DFT results

Within r²SCAN, WIr2Co (space group I4/mmm, No. 139) (UUDD spin arrangement) (remark: doubtful) is found to have an energy relative to the parallel start of 71.22 meV per Co atom.

Within LDA, CoPd2 (space group Immm, No. 71) (AFM ↑↓↑↓) (remark: doubtful) is found to have an energy relative to the parallel start of 111.3 meV per Co atom.

Within r²SCAN, Ir3Co (space group Imm2, No. 44) (spin spiral, turn angle 120°) (remark: doubtful) is found to have an energy relative to the parallel start of 152.1 meV per Co atom.